- rhombohedral Al2MgO6Sn (R3): HSE06+BSE BSE refractive index at 589 nm 1.907